Computed values

At the DFT (r2SCAN) level, the (100) face of Ti₂GeSi₃ (Pmmn) (Ti₂GeSi₃-terminated, with Ti₂GeSi₃ beneath) shows an outward relaxation of surface Ti atoms relative to the slab center of -0.12 Å and an outward relaxation of surface Ge atoms relative to the slab center of 0.28 Å.

According to DFT (r2SCAN), the (001) face of Ti₄ZnGa₃ (Fmmm) (terminated by half a layer of ZnGa, with 2 Ti beneath) has an outward relaxation of surface Zn atoms relative to the slab center of -0.09 Å and an outward relaxation of surface Ga atoms relative to the slab center of -0.09 Å.

According to DFT (r2SCAN), the (100) face of Ba₂Sn (Pnma) (Ba-terminated, with Ba beneath) has an outward relaxation of surface Ba atoms relative to the slab center of -0.60 Å.

At the DFT (r2SCAN) level, the (001) face of scandium(III) sulfide (Fddd) (ScS₂-terminated, with Sc₂S₂ beneath) shows an outward relaxation of surface S atoms relative to the slab center of 0.04 Å and an outward relaxation of surface Sc atoms relative to the slab center of -0.25 Å.

According to DFT (r2SCAN), the (10-1) face of Ca₂GaRuO₆ (P2₁/c) (terminated by 2 O, with O beneath) has an outward relaxation of surface O atoms relative to the slab center of -0.16 Å.

At the DFT (r2SCAN) level, the (110) face of Nb₆O (C2/m) (terminated by half a layer of O, with Nb beneath) shows an outward relaxation of surface O atoms relative to the slab center of -0.15 Å.

According to DFT (r2SCAN), the (100) face of Ru₃Si (P4/mmm) (terminated by half a layer of Ru, with RuSi beneath) has an outward relaxation of surface Ru atoms relative to the slab center of -0.19 Å.

At the r2SCAN+rVV10 level, the (111) face of B2 barium selenide (terminated by half a layer of Ba, with Se beneath) shows an outward relaxation of surface Ba atoms relative to the slab center of -0.32 Å.

At the DFT (r2SCAN) level, the (100) surface of Co3Sn2 (Pnma) (ending in Sn over Co) shows an outward relaxation of surface Sn atoms relative to the slab center of 0.06 Å.

According to DFT (r2SCAN), the (101) face of Ba₂Mn₃Sb₂O₂ (I4/mmm) (terminated by half a layer of MnO, with Sb beneath) has an outward relaxation of surface Mn atoms relative to the slab center of -0.36 Å and an outward relaxation of surface O atoms relative to the slab center of -0.35 Å.

According to r2SCAN+rVV10, the (101) face of Sn₂Te₃ (Pnma) (terminated by half a layer of Te, with Te, half a layer of Te and Sn beneath) has an outward relaxation of surface Te atoms relative to the slab center of -0.53 Å.

At the r2SCAN+rVV10 level, the (0001) surface of MoSeS (P-3m1) (ending in Se over Mo) shows an outward relaxation of surface Se atoms relative to the slab center of 0.01 Å.

According to DFT (r2SCAN), the (111) face of antiperovskite La₃AlC (terminated by half a layer of C, with La₃Al beneath) has an outward relaxation of surface C atoms relative to the slab center of -2.76 Å.

According to DFT (r2SCAN), the (100) surface of Fe5Si3 (Im-3m) (ending in half a plane of Fe over FeSi3) has an outward relaxation of surface Fe atoms relative to the slab center of 0.07 Å.

According to r2SCAN+rVV10, the (012) surface of C20H28N8Na2NiO6 (P-1) (ending in N (out of NH) over H (out of 3 H), C (out of C2O), H (out of CNH), CN (out of C2NH2), H (out of CH), C (out of CH), CH2 (out of C2NH2), OH, CN (out of CNH), CO (out of C2O), 2 H (out of 3 H), Na, H (out of NH) and C) has an outward relaxation of surface N atoms relative to the slab center of -3.18 Å.

According to DFT (r2SCAN), the (10-1) face of BiMgVO₅ (P2₁/c) (terminated by half a layer of O, with half a layer of O, O, BiMg, O, V, 2 O, V, O, BiMg, O, 2 O, 2 O and O beneath) has an outward relaxation of surface O atoms relative to the slab center of 0.08 Å.

According to DFT (r2SCAN), the (110) face of full-Heusler Co₂TiSi (Co₂TiSi-terminated, with Co₂TiSi beneath) has an outward relaxation of surface Co atoms relative to the slab center of -0.13 Å, an outward relaxation of surface Ti atoms relative to the slab center of 0.08 Å and an outward relaxation of surface Si atoms relative to the slab center of -0.03 Å.

At the DFT (r2SCAN) level, the (01-12) face of Co₂Ir₃ (R-3m) (terminated by half a layer of Ir, with Co, Ir and Ir beneath) shows an outward relaxation of surface Ir atoms relative to the slab center of -0.15 Å.

According to DFT (r2SCAN), the (110) face of YbNi₄Cd (F-43m) (terminated by half a layer of Ni, with YbNi₂Cd beneath) has an outward relaxation of surface Ni atoms relative to the slab center of -0.24 Å.

According to DFT (r2SCAN), the (0001) face of NiAs-type chromium(II) selenide (terminated by half a layer of Se, with Cr beneath) has an outward relaxation of surface Se atoms relative to the slab center of -0.18 Å.

At the DFT (r2SCAN) level, the (100) face of YScS₃ (Pnma) (terminated by 2 S, with Y beneath) shows an outward relaxation of surface S atoms relative to the slab center of -0.20 Å.

At the DFT (r2SCAN) level, the (111) face of MnPt₂Cu (P4/mmm) (MnPt₂Cu-terminated, with MnPt₂Cu beneath) shows an outward relaxation of surface Mn atoms relative to the slab center of 0.05 Å, an outward relaxation of surface Pt atoms relative to the slab center of -0.05 Å and an outward relaxation of surface Cu atoms relative to the slab center of -0.03 Å.

According to DFT (r2SCAN), the (011) surface of PbTiO3 (P21/m) (ending in Pb over O) has an outward relaxation of surface Pb atoms relative to the slab center of -0.06 Å.

At the r2SCAN+rVV10 level, the (01-11) face of In₂Te (P-3m1) (In₂Te-terminated, with In₂Te beneath) shows an outward relaxation of surface Te atoms relative to the slab center of 0.04 Å.